Calculated properties

r2SCAN run on Sr6SeTe5 (C2/m), neutral Te-site vacancy (V_Te) (site 1 of 3), periodic cell with 36 atoms finished: net spin magnetisation per cell = 0.000 Bohr magnetons, maximum site-projected spin moment = 0.000 Bohr magnetons